Os on Ga's site in CuAu-I ordered InGaAs2 in P-4m2 (an ordered alloy, in its lowest form at each charge) was studied in HSE06 (remark: not checked against measurements), where its ΔE<sub>form</sub> at ε<sub>vol</sub> = -1.5% (hydrostatic), q = +1, E<sub>F</sub> at VBM equals -14 meV, its ΔE<sub>form</sub> at ε<sub>vol</sub> = +1.5% (hydrostatic), q = +1, E<sub>F</sub> at VBM equals 14 meV, its strain-induced shift in formation energy under -2% in-plane biaxial strain on (001), q = +1, E<sub>F</sub> = E<sub>VBM</sub> equals 40 meV, its strain-induced shift in formation energy under +2% in-plane biaxial strain on (001), q = +1, E<sub>F</sub> = E<sub>VBM</sub> equals 1 meV, its formation enthalpy change of the defect in charge state +1 with uniaxial loading along the tetragonal-cell [100] direction to -1% strain, Fermi energy at the valence-band edge equals 48 meV and its formation enthalpy change of the defect in charge state +1 with uniaxial loading along the tetragonal-cell [100] direction to +1% strain, Fermi energy at the valence-band edge equals 26 meV.

aqueous-phase Si–N bond cleavage by H2O, aided by NH<sub>3</sub>, in the SiO_xN_y model cluster Si(OSiH<sub>3</sub>)<sub>2</sub>(NH<sub>2</sub>)-NHSiH<sub>3</sub> (3 further explicit waters, etchant at 1 mol/L, associative path) was studied in PBE0-D3(BJ)/SMD//B3LYP-D4 (remark: this method missed its lab check; probably overstates the barrier, as another protonated group would leave first; ωB97M-V's Si-N barriers are far below those from measured etch rates), where its Gibbs free energy barrier at 25 °C (largest rise from the reactants or any preceding minimum) equals 44.3 kJ mol⁻¹ and its lg(k/s⁻¹) per bond from Eyring theory at 25 °C and c(etchant) = 1 mol/L equals 5.0.

Within LAK ΔSCF on r2SCAN geometries, a Ga atom (with a share of the trapped electrons; neighbours O at 1.95, 1.96, 2.00 and 2.05 Å; nearest metal Ga at 2.46 Å; 1.81 Å from the defect) at an O vacancy (charge 0; the missing O was bonded to 3 Ga and 1 Zn; nearest metals Ga at 1.6 Å, Ga at 1.8 Å, Ga at 2.1 Å, Zn at 2.7 Å and Ga at 3.5 Å) in amorphous oxide of Ga and Zn in the atomic ratio 5:1 (remark: not checked against measurements; a learned potential made the glass) is found to have a ΔBE(Ga 2p) relative to the Ga mean in the defect-free film of -0.46 eV.

Within rev-vdW-DF2 on r2SCAN+rVV10 geometries, the reaction Si-CH3 + HBr → Si-Br + CH4 of one molecule with one Si-CH3 bond in porous organosilicate glass (SiCOH) with two methyl groups to three Si (modelled as Si27C18O45H54) (at one 1.84 Å bond picked as typical, with the attacked Si bonded to 3 O and 1 C, and the leaving C to 3 H and 1 Si at angles of 110°, 110° and 112° to the bond) (remark: not checked against measurements; the glass is a bond-switching model) is found to have an energy of the molecular precursor state relative to the gas-phase molecule plus the empty glass of -0.30 eV.

An ordered monolayer of the amine C12H27N (R-NH2 → RNH2*, R = dodecyl) on pristine (110) facet of Nb (3.72 molecules per nm², 2 per cell) was studied in BEEF-vdW on rev-vdW-DF2 geometries (remark: this kind of calculation missed its lab check; such changes were mostly too negative), where its work function change upon coating equals -2.31 eV.

Within rev-vdW-DF2, C<sub>2</sub>H<sub>6</sub>* → 2 CH<sub>3</sub>* on Rh(100) (remark: this method missed its lab check) is found to have a forward barrier E<sub>a</sub>,fwd, referenced to the adsorbed reactant of 1.66 eV and an E<sub>TS</sub> − E(gas-phase reactant) of 1.35 eV.

Within r2SCAN, a Ga atom (bonded to 5 O; 2.47 Å from the defect) at interstitial H (charge +1; as a hydroxyl; nearest metals Ga at 2.3 Å, Ga at 2.5 Å, Ga at 2.6 Å, In at 2.8 Å and In at 2.9 Å) in amorphous oxide of In and Ga in the atomic ratio 1:2 (remark: such values missed their lab check; a learned potential made the glass) is found to have a ⁷¹Ga quadrupolar coupling constant C_Q of -15.5 MHz and an EFG asymmetry parameter η of 0.70.

Within rev-vdW-DF2, H/Ti<sub>5</sub>Si<sub>3</sub>(0001) (Si–Ti-terminated surface) (the most weakly bound atom of an adsorbed layer of 10.4 H atoms/nm² (5 per cell), with the others left on the surface, most stable site) is found to have a wavenumber ν̃ of the lowest of three localised hydrogen vibrations in a static lattice of 599 cm^-1, a median of the three hydrogen vibration frequencies in the rigid-lattice approximation of 759 cm^-1 and a H vibrational frequency (highest of three modes, frozen lattice) of 1364 cm^-1.

The 11 non-hydroxyl O atoms (those within 4 Å of the defect) at interstitial H (charge -1; as a hydroxyl; nearest metals Zn at 2.3 Å, In at 2.6 Å, Ga at 2.8 Å, In at 2.9 Å and Zn at 3.0 Å) in non-crystalline In–Ga–Zn oxide with [In]:[Ga]:[Zn] = 5:1:3 was studied in r2SCAN (remark: not checked against measurements; a learned potential made the glass; it may ionize in a larger cell; metals trap two of the electrons, and in HSE06 such forms are almost never as stable as charge +1; without the cell's charged background, about 0.2 eV higher per unit of positive charge), where its mean initial-state O 1s core-level shift (CLS) in binding energy vs. the same atoms without the defect equals -0.13 eV.

Within DD-RSH-CAM + a hydrogenic model with r2SCAN's band mass, Na on Bi's site in rhombohedral Bi2Te3 in R-3m (remark: spin-orbit coupling matters here, and is left out; this method missed its lab check) is found to have a (−1/0) CTL above the VBM of 0.00 eV, a (−1/0) CTL below the CBM of 0.70 eV, a (−2/−1) CTL above the VBM of 0.00 eV and a (−2/−1) CTL below the CBM of 0.70 eV.

Within r2SCAN, the Fe<sub>Ga</sub>–Be<sub>Ga</sub> complex in gallium mononitride (GaN) (in its lowest form at each charge) (remark: its two charges lie on unlike sites or axes; not checked against measurements) is found to have a (0/+1) CTL above the VBM of 0.10 eV, a dε(+1/0)/dP, referenced to the VBM of 2 meV/GPa and a pressure coefficient of E<sub>C</sub> − ε(+1/0) of 33 meV/GPa.

Within harmonic transition-state theory on RPBE//rev-vdW-DF2, the reaction Ni(iPr-dad)2* → Ni(iPr-dad)* + iPr-dad* on Al/Ni-terminated NiAl(110) precovered with 21.9 Ni per nm² (1.64 nm² cell, iPr-dad: 1,4-diisopropyl-1,4-diazabutadiene) (remark: the barrier may be far too high, as the path may not begin at the reactant's lowest pose; may include the slab's own magnetism; the program warned about an electronic state; DFT didn't follow the whole path; may be too fast, as any rise to the separated fragments isn't counted; the reactant is unbound in this method, so this means little) is found to have a log10 of the forward rate constant in s⁻¹ at 200 °C of 8.2, a log10 of the forward rate constant in s⁻¹ at 300 °C of 9.2 and a log10 of the forward rate constant in s⁻¹ at 400 °C of 9.9.

Within r2SCAN+rVV10//rev-vdW-DF2, Zr(cyclo[CCHCHCHCH])Cp adsorbed on Al-terminated D023-ZrAl3(110) (remark: the same calculation in rev-vdW-DF2 missed its lab check; an adsorbate's ring lies on the surface, and has nearly left its metal) is found to have a formation energy, ΔE<sub>form</sub>, using solid Zr, CH<sub>4</sub> gas and H<sub>2</sub> gas as references of 9.92 eV.

The reaction I* + H* → HI(g) (recombinative desorption) at two bonded surface atoms (Ge-I and Sn-H) on Ge(110) surface with all other surface sites capped by H (1.36 nm² cell) was studied in rev-vdW-DF2//r2SCAN+rVV10 (remark: r2SCAN+rVV10 missed its lab check on barriers), where its reaction barrier equals 1.29 eV, its reverse activation energy from the adsorbed products equals 0.11 eV and its overall kinetic barrier for reaction and desorption (largest cumulative climb between any state and a later one) equals 1.50 eV.

the aqueous cleavage of the Si-C bond of Si(OH)2F-CH3 (a cluster model of a low-k organosilicate) by two HF (3 further explicit waters, etchant at 1 mol/L, its parts already together, an alternative to the lowest path found, associative path) was studied in PBE0-D3(BJ)/SMD//B3LYP-D4 (remark: this method missed its lab check), where its Gibbs free energy barrier at 25 °C (largest rise from the reactants or any preceding minimum) equals 151.8 kJ mol⁻¹.

Within PBEsol, the band of the skeletal bend at Ge bonded to three Ge and N (mixed with the motion of the slab's own bonds; skeletal bend at N bonded to two C and Ge; one mode per cell) at the reacting site after the step Hf(NMe2)4 → Hf(NMe2)3* + NMe2* on clean Ge(100)-p(2×2) with buckled dimers (1.3 nm² cell) (remark: not checked against measurements; another conformer than in r2SCAN+rVV10; the product may have lower forms; rough, from few k-points) is found to have a total in-plane IR intensity per cell (both components added) of 66 km/mol.